Crystal & System & Functional & Remark & Absolute VBM position (referenced to the vacuum above) [eV] & E$_{CBM}$ w.r.t. the vacuum above the top surface [eV] \\
\hline
3-layer stack of α-In2Se3 (fourfold side down) in AbBcA BaAcB AbBcA stacking & sites lettered from the bottom, anions in capitals & LDA & not checked against measurements; rough, as the gap is nearly or fully closed & -6.487 & -6.566 \\